Computed values

Compound & Symmetry & Case & Theory & Remark & Result \\
\hline
α-GaN & - & boron incorporated on the nitrogen sublattice, q = -1, S = 1/2, no electron-phonon scattering, defect density 1e20 cm⁻³, orientational average & PBEsol (partly with r²SCAN force constants) + T-matrix and Boltzmann transport & the same calculation in r2SCAN missed its lab check on dopants that give free carriers; the defect's scattering is probably a little low; leaves out scattering by the defect's spin or reorientation; the change in the bonds probably reaches beyond the atoms calculated; from a small supercell, whose images affect the defect strongly & loss of lattice thermal conductivity (LTC) at room temperature 57 %; defect contribution to the thermal resistivity at room temperature 5.8 m K/kW \\
hydrogen interstitial (H_i) in amorphous In-W oxide with In:W = 14:1 & - & averaged over O sites coordinated by 4 In & DFT (r2SCAN) & a learned potential made the glass; not checked against measurements & energy relative to the average O site, charge +1 0.06 eV \\
ZrO$_{2}$($\bar{1}$11) (monoclinic, clean surface) & - & F atom (in C4F4; bonded to C; F-C 1.30 Å) of reacted hexafluorobutadiene (split into C4F4 (on O and Zr) and 2 × F (on Zr)), adsorbed at a surface density of 0.75 × 10¹⁴ per cm² & PBEsol ΔSCF on r²SCAN+rVV10 geometries & not checked against measurements; other products may be lower & core-level F 1s binding-energy shift relative to F bonded to C in gaseous C$_{4}$F$_{6}$, F-C 1.31 Å -1.51 eV \\
monoclinic Ga$_{2}$O$_{3}$ & - & defect pair of zinc incorporated on the gallium sublattice and lithium in an interstitial position, charge +2, spin 1, on the Ga site with 4 O at a mean 1.84 Å, about Cs symmetry, nucleus: Ga with 4 O at 1.83 to 1.86 Å, 3.25 Å from the atom with the most spin & r²SCAN on HSE06 geometries & the isotropic part lacks core polarization; in a test radical the isotropic part was over 25% off the all-electron value & A$_{iso}$(⁶⁹Ga) -29.1 MHz; anisotropic part (A∥ − a$_{iso}$)/2 of the ⁶⁹Ga hyperfine interaction 0.61 MHz \\
gaseous Hmmp & - & name: 1-methoxy-2-methyl-2-propanol & binary-encounter-Bethe (BEB) theory on G0W0 levels//ωB97X-D3(BJ) & not checked against measurements & position of the maximum in the electron ionisation cross-section 80 eV \\
zinc-blende Si$_{0.5}$Ge$_{0.5}$ & - & defect pair of gallium incorporated on the silicon sublattice and hydrogen in an interstitial position, ordered-alloy cell, spin magnetization 1 μB with defect charge -1 and 0 μB with defect charge -2, defect charge -1 taken in a metastable atomic arrangement & DD-r²SCAN & one charge is never the lowest (negative U); the pair isn't bound at some charges; depends on the cell's size & double acceptor level (2-/1-) above E$_{v}$ 0.46 eV; double acceptor level (2-/1-) below E$_{c}$ 0.64 eV \\
NiSi$_{2}$ & Fm$\bar{3}$m, #225 & helium in an interstitial position, He(g) → He at the minimum-energy site, neighbors: 8 Si, 6 Ni & RPBE on rescaled r²SCAN geometries & not checked against measurements & dissolution energy neglecting zero-point vibrations 1.78 eV; heat of solution with the ZPE correction calculated in r2SCAN 1.90 eV \\
rutile SnO$_{2}$ & - & mercury incorporated on the tin sublattice, net spin moment: 1 μB for charge -1, 0 μB for charge -2 & DFT (r2SCAN) & from an extrapolated curve; such barriers missed their lab check, and real ones can be far lower & classical activation energy for hole capture at charge -2, from the CC diagram 0.38 eV \\
SiHC(CH3)(NCH3)2* dissociation to SiC(CH3)(NCH3)2* and H* on NiSi(010) with mixed Ni/Si termination (indexed with b < a < c) & - & - & harmonic transition-state theory on optB88-vdW//rev-vdW-DF2 & the same calculation in rev-vdW-DF2 missed its lab check on barriers; the surface itself rearranges & 200 °C forward rate constant, log10(k/s⁻¹) 7.3; 300 °C forward rate constant, log10(k/s⁻¹) 8.3; 400 °C forward rate constant, log10(k/s⁻¹) 9.1 \\
fluorine interstitial (F_i) in amorphous Ga-Zn oxide with Ga:Zn = 1:2 & - & per-site values, averaged & hybrid DFT (HSE06) & a learned potential made the glass; not checked against measurements; a lower hop is often missed; one hop doesn't show how mobile it is & lowest single-jump migration energy of F (charge -1) 0.88 eV \\
TaC & Fm$\bar{3}$m, #225 & chromium in an interstitial position & optB86b-vdW on r²SCAN geometries & not checked against measurements & dissolution energy of Cr, referenced to bulk Cr 6.98 eV \\
cubic In$_{2}$O$_{3}$ & - & defect pair of nitrogen incorporated on the oxygen sublattice and hydrogen in an interstitial position, spin state with total moment 1 μB for defect charge +1 and 0 μB for defect charge 0, metastable form of the defect at charge +1 & DD-r²SCAN & one charge is never the lowest (negative U); such barriers missed their lab check, and real ones can be far lower & classical barrier to electron trapping by the defect in charge state +1, from configuration-coordinate curves 0.24 eV; nonradiative electron capture barrier in the Marcus approximation, charge state +1 before capture 0.40 eV \\